Simulation summary

CsO8PtS2 (P-1) by DFT-r2SCAN → vibrational Helmholtz free energy at 50 K 86 meV atom⁻¹, vibrational Helmholtz free energy at 100 K 83 meV atom⁻¹, vibrational Helmholtz free energy at 200 K 70 meV atom⁻¹, vibrational Helmholtz free energy at 298 K 51 meV atom⁻¹, vibrational Helmholtz free energy at 600 K -40 meV atom⁻¹, vibrational Helmholtz free energy at 1000 K -212 meV atom⁻¹
Ir2NiV (R-3m) by r2SCAN+SOC → magnetic anisotropy constant K -0.089 MJ/m³, E_MCA -0.029 meV per magnetic atom, spin magnetization 0.05 T
NiAu2AlO6 (C2/c), 197Au Mössbauer spectrum by DFT-r2SCAN → quadrupole splitting (QS) at the Au site 1.43 mm/s, V_zz at the Au nucleus 12.4 ×10²¹ V/m², asymmetry parameter η of the Au EFG tensor 0.74
Rb2TlIrO4 (I-4m2) by DFT-r2SCAN → V_zz at the Ir nucleus 30.0 ×10²¹ V/m², asymmetry parameter η of the Ir EFG tensor 0.00, Ir NQCC (absolute value) 592 MHz, highest NQR transition frequency for Ir 296 MHz
Co67W14Zr6B13 glass (at.%) by DFT-r2SCAN (remark: a learned potential made the glass; the density missed its lab check) → mean coordination by solid-angle shells 12.165, mean bond length by solid-angle shells 2.529 Å
AuHf3In2 (P4/mmm), 197Au Mössbauer spectrum by DFT-r2SCAN → quadrupole splitting (QS) at the Au site -2.34 mm/s, V_zz at the Au nucleus -22.1 ×10²¹ V/m², asymmetry parameter η of the Au EFG tensor 0.00
Ag3Au3Zn10 (P-62m) by DFT-r2SCAN → asymmetry parameter η of the Ag EFG tensor 0.10, V_zz at the Au nucleus -8.84 ×10²¹ V/m², asymmetry parameter η of the Au EFG tensor 0.43, Au NQCC (absolute value) 117 MHz, highest NQR transition frequency for Au 60.2 MHz
B4CoHf (Cmmm) by r2SCAN+SOC → magnetic anisotropy constant K 0.17 MJ/m³, E_MCA 0.054 meV per magnetic atom
BaMg2Sn2 (P4/nmm) by HSE06+SOC → intrinsic electrical conductivity in the c direction divided by the relaxation time at 300 K 6.0 ×10¹⁸ per Ω m s, intrinsic electrical conductivity in the c direction divided by the relaxation time at 600 K 6.6 ×10¹⁸ per Ω m s, intrinsic electrical conductivity in the c direction divided by the relaxation time at 900 K 7.1 ×10¹⁸ per Ω m s
Ba2C6CaN6O6 (R-3), Mn at the Ca position (Mn_Ca) by r2SCAN with HSE06 band edges (remark: further charges may be stable) → (2+/+) defect level above the top of the valence band 1.04 eV, (2+/+) defect level below the bottom of the conduction band 4.98 eV, (+/0) defect level above the top of the valence band 1.76 eV, (+/0) defect level below the bottom of the conduction band 4.27 eV
Co2CrGe (P4/mmm) by r2SCAN+SOC → magnetic anisotropy constant K -0.13 MJ/m³, E_MCA -0.013 meV per magnetic atom
BaNiN3 (C2/m), electrons by HSE06+SOC → maximum S²σ/τ at 300 K 8.4 ×10¹⁰ W/(m K² s), maximum S²σ/τ at 600 K 15 ×10¹⁰ W/(m K² s), maximum S²σ/τ at 900 K 19 ×10¹⁰ W/(m K² s)